Computed values

With r2SCAN+D3(BJ), we obtain for neutral Vac_Si (4-fold site) in Si6C5Ge in C222 (48-atom supercell) (remark: doubtful: the cell isn't fully relaxed) a calculated energy of the lowest unoccupied state relative to the highest occupied state of 0.106 eV.

Calculations on neutral Hf_Co in HfCoP in Pnma (24-atom supercell) with r²SCAN (remark: doubtful: the moment doesn't fit the electron count, so bands are partly filled on this k-mesh) yield a calculated energy of the lowest unoccupied state relative to the highest occupied state of 0.000 eV.

Calculations on a neutral As vacancy (next to 2 B) in In2B2PAs3 in Cm (32-atom cell) with HSE yield a calculated energy of the lowest unoccupied state relative to the highest occupied state of 0.000 eV.

With DD-RSH-CAM, we obtain for Sb substituting for Zr in K2Li2ZrTe4 in C2 (1 in 4) a calculated energy of the lowest unoccupied state relative to the highest occupied state of 1.302 eV, a total magnetization of the cell of 1 μB and a maximum site-projected spin moment of 0.143 μB.

With RS-DDH, we obtain for Sb2VO5 in P-1 a calculated energy of the lowest unoccupied state relative to the highest occupied state of 3.086 eV and a maximum site-projected spin moment of 1.000 μB.

With HSE, we obtain for N_C in Sc4CSn2 in I4/mmm (sublattice concentration 1/5) a calculated energy of the lowest unoccupied state relative to the highest occupied state of 0.000 eV.

Calculations on a neutral As-on-Ga antisite (site 1 of 3) in InGaAsSb in Pmm2 (24-atom cell) with PBE0 yield a calculated energy of the lowest unoccupied state relative to the highest occupied state of 0.000 eV.

Calculations on Cd_Si in cubic BaSi2 (with 3.12% cadmium) with vdW-DF2 yield a calculated energy of the lowest unoccupied state relative to the highest occupied state of 0.162 eV.

With vdW-DF3-opt2, we obtain for Pb_Ru in RuAl2 in I4/mmm (with 6.25% lead) a calculated energy of the lowest unoccupied state relative to the highest occupied state of 0.000 eV.

Calculations on neutral Vac_As (site 3 of 5) in ordered GaP0.375As0.625 in R3m (48-atom supercell) with r²SCAN (remark: doubtful: the moment doesn't fit the electron count, so bands are partly filled on this k-mesh) yield a calculated energy of the lowest unoccupied state relative to the highest occupied state of 0.000 eV.

With HSE, we obtain for AgCuZnSnTe4 in I-4 a calculated energy of the lowest unoccupied state relative to the highest occupied state of 0.520 eV.

With HSE, we obtain for Pt_Cu in roquesite (CuInS2) (with 25% platinum) a calculated energy of the lowest unoccupied state relative to the highest occupied state of 0.000 eV.

With HSE, we obtain for Pt substituting for Sb (site 1 of 2) in hexagonal GeSb4Te7 in P-3m1 (1 in 16) a calculated energy of the lowest unoccupied state relative to the highest occupied state of 0.000 eV, a total magnetization of the cell of 1 μB and a maximum site-projected spin moment of 0.268 μB.

Calculations on S_P in ordered In0.75Al0.25P0.5Sb0.5 in Amm2 (with 25% sulfur) with WC yield a calculated energy of the lowest unoccupied state relative to the highest occupied state of 0.000 eV.

With rev-vdW-DF2, we obtain for Bi_Se in Hf2TiS4Se2 in P-3m1 (sublattice concentration 1/8) a calculated energy of the lowest unoccupied state relative to the highest occupied state of 0.000 eV.

Calculations on Sn_Sb (site 4 of 4) in In7As3Sb4 in R3m (with 25% tin) with DFT-LDA yield a calculated energy of the lowest unoccupied state relative to the highest occupied state of 0.000 eV.

Calculations on neutral In_i in Mo3InS3 in P6_3/m (28-atom supercell) with r²SCAN yield a calculated energy of the lowest unoccupied state relative to the highest occupied state of 0.000 eV.

With GGA-PBEsol, we obtain for Sb_V in Cs2VBr6 in Fm-3m (sublattice concentration 1/4) a calculated energy of the lowest unoccupied state relative to the highest occupied state of 0.000 eV.

With r2SCAN+D3(BJ), we obtain for neutral Te_i in ordered SnS1.5Se0.25Te0.25 in R3m (24-atom supercell) a calculated energy of the lowest unoccupied state relative to the highest occupied state of 0.000 eV.

With r2SCAN0, we obtain for La_Zr in ZrNbO4F in P222_1 (sublattice concentration 1/4) a calculated energy of the lowest unoccupied state relative to the highest occupied state of 0.000 eV.

Calculations on Ta_Hg in metacinnabar (HgS) (sublattice concentration 1/16) with GGA-PBEsol yield a calculated energy of the lowest unoccupied state relative to the highest occupied state of 0.000 eV.

With SCAN+rVV10, we obtain for a neutral Ga vacancy (site 2 of 4) in InGa4AlSb6 in Pm (24-atom cell) a calculated energy of the lowest unoccupied state relative to the highest occupied state of 0.000 eV.

Calculations on a neutral Hg-on-Se antisite (site 4 of 5) in Hg3Zn2Se5 in Cm (30-atom cell) with r²SCAN yield a calculated energy of the lowest unoccupied state relative to the highest occupied state of 0.149 eV and a calculated largest gap near EF of 0.217 eV.

With HSE06+D3(BJ), we obtain for a neutral Sn vacancy (site 5 of 5) in Mg3Sn5O8 in Pm (32-atom cell) a calculated energy of the lowest unoccupied state relative to the highest occupied state of 0.620 eV.

Calculations on Pt_Sn in chalcopyrite ZnSnAs2 (sublattice concentration 1/8) with r2SCAN+rVV10 yield a calculated energy of the lowest unoccupied state relative to the highest occupied state of 0.000 eV.

With rVV10, we obtain for MnPtSe4 in C2/m (remark: not the ground state; doubtful: the moment doesn't fit the electron count, so bands are partly filled on this k-mesh) a calculated energy of the lowest unoccupied state relative to the highest occupied state of 0.000 eV.

With HSE, we obtain for neutral Vac_In (site 2 of 3) in ordered In0.75Al0.25N in Pmn2_1 (32-atom supercell) (remark: doubtful: the moment doesn't fit the electron count, so bands are partly filled on this k-mesh) a calculated energy of the lowest unoccupied state relative to the highest occupied state of 0.000 eV, a total magnetization of the cell of 2 μB and a maximum site-projected spin moment of 0.569 μB.

With HSE, we obtain for Ge_P (8-fold site) in Sr3Cd2P4 in C2/m (sublattice concentration 1/16) a calculated energy of the lowest unoccupied state relative to the highest occupied state of 0.000 eV.

Calculations on F_O (site 2 of 3) in Na3NpO4 in Fmmm (sublattice concentration 1/16) with HLE16 yield a calculated energy of the lowest unoccupied state relative to the highest occupied state of 0.000 eV.

Calculations on CaV2O5 in Pmmn with r²SCAN (remark: not the ground state) yield a calculated energy of the lowest unoccupied state relative to the highest occupied state of 0.949 eV.

With GGA-PBEsol, we obtain for Te substituting for S in stannite Cu2HgGeS4 in I-42m (1 in 16) a calculated energy of the lowest unoccupied state relative to the highest occupied state of 0.000 eV.

Calculations on neutral Se_Te (site 2 of 2) in ordered SnSe0.25Te0.75 in Cmmm (32-atom supercell) with DFT-LDA yield a calculated energy of the lowest unoccupied state relative to the highest occupied state of 0.000 eV.